First-principles data

[GGA-PBE] Hf2Zr3S10 [I4/mmm, #139]: mass per unit volume = 5.191 g/cm^3, average nearest-neighbor distance ⟨d_NN⟩ = 2.699 Å, lattice constant a = 4.414 Å, c-axis length = 31.24 Å, average of the 4 shortest interatomic distances from the S site = 2.704 Å
[PBE+D3(BJ)] TaWS2Se2 [P-6m2, #187]: mass per unit volume = 8.427 g/cm^3, average nearest-neighbor distance ⟨d_NN⟩ = 2.501 Å, lattice constant a = 3.290 Å, c-axis length = 12.33 Å, average of the 6 shortest interatomic distances from the W site = 2.537 Å
[GGA-PBE] Co2GeSi [P21]: mass per unit volume = 7.787 g/cm^3, average nearest-neighbor distance ⟨d_NN⟩ = 2.339 Å, lattice constant a = 4.528 Å, lattice constant b = 4.530 Å, c-axis length = 4.544 Å, β (conventional cell) = 90.63 °
[GGA-PBE] SnSi7 [Pm, #6]: mass per unit volume = 2.959 g/cm^3, average nearest-neighbor distance ⟨d_NN⟩ = 2.393 Å, lattice constant a = 6.535 Å, lattice constant b = 3.947 Å, c-axis length = 6.860 Å, β (conventional cell) = 90.01 °
[GGA-PBE] Hf3Zr2CN4 [R3m]: mass per unit volume = 10.81 g/cm^3, average nearest-neighbor distance ⟨d_NN⟩ = 2.278 Å, lattice constant a = 3.245 Å, c-axis length = 39.69 Å, average of the 6 shortest interatomic distances from the Zr site = 2.303 Å
[GGA-PBE] CdZnO2 [P63mc]: mass per unit volume = 5.958 g/cm^3, average nearest-neighbor distance ⟨d_NN⟩ = 2.050 Å, lattice constant a = 3.432 Å, c-axis length = 11.46 Å, average of the 4 shortest interatomic distances from the O site = 2.123 Å
[r²SCAN] Ag5AuSn2 [Pmm2, #25]: mass per unit volume = 10.73 g/cm^3, average nearest-neighbor distance ⟨d_NN⟩ = 2.939 Å, lattice constant a = 4.806 Å, lattice constant b = 5.951 Å, c-axis length = 5.271 Å, average of the 12 shortest interatomic distances from the Au site = 2.991 Å
[GGA-PBEsol] InTaC2 [P63mc]: mass per unit volume = 8.700 g/cm^3, average nearest-neighbor distance ⟨d_NN⟩ = 2.053 Å, lattice constant a = 3.532 Å, c-axis length = 11.30 Å, average of the 4 shortest interatomic distances from the Ta site = 2.075 Å
[GGA-PBE] RuNi [P-3m1, #164]: mass per unit volume = 10.56 g/cm^3, average nearest-neighbor distance ⟨d_NN⟩ = 2.528 Å, lattice constant a = 2.667 Å, c-axis length = 8.156 Å, average of the 12 shortest interatomic distances from the Ni site = 2.597 Å
[GGA-PBE] RuZr3Ni2Si3 [P3m1, #156]: mass per unit volume = 6.139 g/cm^3, average nearest-neighbor distance ⟨d_NN⟩ = 2.517 Å, lattice constant a = 4.050 Å, c-axis length = 10.98 Å, average of the 8 shortest interatomic distances from the Ru site = 2.698 Å
[GGA-PBEsol] Ga3AlSb4 [Cc, #9]: mass per unit volume = 5.237 g/cm^3, average nearest-neighbor distance ⟨d_NN⟩ = 2.645 Å, lattice constant a = 8.628 Å, lattice constant b = 14.95 Å, c-axis length = 8.317 Å, β (conventional cell) = 121.2 °
[PBE+D3(BJ)] Al4TeSe2S [P3m1]: mass per unit volume = 3.517 g/cm^3, average nearest-neighbor distance ⟨d_NN⟩ = 2.471 Å, lattice constant a = 3.772 Å, c-axis length = 16.30 Å, average of the 4 shortest interatomic distances from the Al site = 2.498 Å